Simulation summary

With r2SCAN with HSE06 band edges, we obtain for a Sn<sub>Ge</sub> center in zinc blende Ge<sub>0.5</sub>Si<sub>0.5</sub> a single stable charge state of the dopant of 0.00 e.

Calculations on a K<sub>i</sub> center in CuAu-ordered Ga<sub>0.5</sub>Al<sub>0.5</sub>As (an ordered alloy) with HSE06 hybrid DFT (remark: the carriers may be the host's own; a lower state may be missing; a further charge may be stable; this method missed its lab check) yield a single stable charge state of the dopant of 1 e.

With HSE06 hybrid DFT, we obtain for a Be<sub>Sn</sub> center in alpha-SnO in No. 129 (remark: this method missed its lab check) a single stable charge state of the dopant of 0.00 e.

Calculations on a Ga<sub>Al</sub> center in ordered In<sub>0.75</sub>Al<sub>0.25</sub>As in No. 215 (an ordered alloy) with HSE06 hybrid DFT yield a single stable charge state of the dopant of 0.00 e.